Simulation summary

Al on Zr's site next to W on Hf's site in HfZrO4 in Pc (polar orthorhombic phase, Hf and Zr in alternate (001) planes, charge -2, spin 3/2, about C1 symmetry, nucleus: O with 1 Hf at 2.10 Å, 1 W at 2.10 Å and 1 Zr at 2.11 Å, 2.1 Å from the atom with the most spin) was studied in PBEsol on HSE06 geometries (remark: the sign means little, as η is near 1), where its ¹⁷O quadrupole coupling constant equals -2.06 MHz.

A pair made of a C atom occupying an O lattice site and a Mg atom occupying a Zr lattice site in monoclinic zirconium dioxide in P21/c, #14 (charge +1, spin 1/2, on the O site with 3 Zr at a mean 2.09 Å, about C1 symmetry, nucleus: O with 1 C at 1.36 Å and 2 Zr at 2.11 to 2.43 Å, 1.36 Å from the atom with the most spin) was studied in r2SCAN on HSE06 geometries (remark: this charge is never the stable one), where its ¹⁷O quadrupole coupling constant equals -7.43 MHz and its net spin within the atom's Voronoi cell equals 0.101 electrons.

Within r2SCAN on HSE06 geometries, a pair made of a Hf atom occupying an Al lattice site and a Zn atom occupying an Al lattice site in α-aluminum oxide (charge -1, spin 1/2, about C1 symmetry, nucleus: O with 3 Al at 1.82 to 1.94 Å and 1 Hf at 2.08 Å, 2.08 Å from the atom with the most spin) is found to have a ¹⁷O quadrupole coupling constant of -2.58 MHz and a net spin within the atom's Voronoi cell of 0.070 electrons.

Within r2SCAN on HSE06 geometries, a Te atom occupying an O lattice site in monoclinic gallium(III) oxide (charge +1, spin 1/2, on the O site with 3 Ga at a mean 1.91 Å, about Cs symmetry, nucleus: O with 4 Ga at 1.87 to 2.14 Å, 3.09 Å from the atom with the most spin) (remark: this charge is never the stable one) is found to have a ¹⁷O quadrupole coupling constant of -1.76 MHz and a net spin within the atom's Voronoi cell of 0.023 electrons.

A pair made of a C atom occupying an O lattice site and a Nb atom occupying a Hf lattice site in monoclinic hafnia in P21/c, #14 (charge 0, spin 1/2, on the O site with 4 Hf at a mean 2.20 Å, about C1 symmetry, nucleus: O with 3 Hf at 2.14 to 2.24 Å and 1 Nb at 2.23 Å, 2.53 Å from the atom with the most spin) was studied in r2SCAN on HSE06 geometries (remark: this charge is never the stable one), where its ¹⁷O quadrupole coupling constant equals -1.54 MHz and its net spin within the atom's Voronoi cell equals 0.068 electrons.

A Re atom occupying a Zn lattice site in wurtzite zinc(II) oxide in P63mc, #186 (charge +3, spin 1, about C3v symmetry, nucleus: O with 3 Zn at 1.98 to 1.99 Å and 1 Re at 2.10 Å, 2.1 Å from the atom with the most spin) was studied in r2SCAN on HSE06 geometries, where its ¹⁷O quadrupole coupling constant equals -1.10 MHz and its net spin within the atom's Voronoi cell equals 0.041 electrons.

Within r2SCAN on HSE06 geometries, an Au atom occupying a Ge lattice site in argutite (germania) (charge -1, spin 1, about D2h symmetry, nucleus: O with 2 Ge at 1.81 Å and 1 Au at 2.07 Å, 2.07 Å from the atom with the most spin, mean of 2 alike) is found to have a ¹⁷O quadrupole coupling constant of 8.22 MHz and a net spin within the atom's Voronoi cell of 0.121 electrons.

Within r2SCAN on HSE06 geometries, F on O's site next to interstitial H in HfSiO4 in I41/amd (charge +1, spin 1/2, about C1 symmetry, nucleus: O with 1 Si at 1.64 Å and 2 Hf at 2.14 to 2.27 Å, 2.19 Å from the atom with the most spin) (remark: this charge is never the stable one; the sign means little, as η is near 1) is found to have a ¹⁷O quadrupole coupling constant of -2.86 MHz.